Calculated properties

DFT-LDA gives CsICl2 (space group R-3m, #166) a low-frequency dielectric constant of 7.7.
r²SCAN predicts that half-Heusler TiCoSb (+2.4% [110] uniaxial strain) has a low-frequency dielectric constant of 29.9.
PBE+D3(BJ) predicts that ordered AlSeCl0.5Br0.5 (space group Pmm2, #25) ((001)-plane biaxial strain: +1.2%) has a low-frequency dielectric constant of 17.5.
GGA-PBE gives MgZnO2 (space group P-4m2) (+1.5% biaxial strain in the (001) plane) a low-frequency dielectric constant of 7.8.